DFT results

HfNiAs (hafnium nickel arsenide) [Pnma]
functional: r2SCAN
formation energy per atom: -0.84 eV per atom

intermetallic LaAu2Al4 [Pnma]
functional: r2SCAN
formation energy per atom: -0.64 eV per atom

CaYIrO6 (calcium yttrium iridium oxide) [P-31c]
functional: r2SCAN
formation energy per atom: -2.07 eV per atom

CaLaMn2O6 (calcium lanthanum manganese oxide) [P2_1/m]
functional: r2SCAN+U
formation energy per atom: -2.80 eV per atom

CuGaBr4 (copper gallium bromide) [P-42c]
functional: r2SCAN+rVV10
formation energy per atom: -0.75 eV per atom

KLiZn2Br6 (potassium lithium zinc bromide) [C2/c]
functional: r2SCAN+rVV10
formation energy per atom: -1.31 eV per atom

ScZnSb2 (scandium zinc antimonide) [Cm]
functional: r2SCAN
formation energy per atom: -0.44 eV per atom

Ag7Se3S [Cm]
functional: r2SCAN
formation energy per atom: -0.08 eV per atom

Na14Cd2O9 [P-3]
functional: r2SCAN
formation energy per atom: -1.36 eV per atom

Ni4CuN (nickel copper nitride) [C2/c]
functional: r2SCAN
formation energy per atom: 0.04 eV per atom

MnFe6P4 [P-6m2]
functional: r2SCAN
formation energy per atom: -0.35 eV per atom

CaCuAgGa2 [I-4m2]
functional: r2SCAN
formation energy per atom: -0.29 eV per atom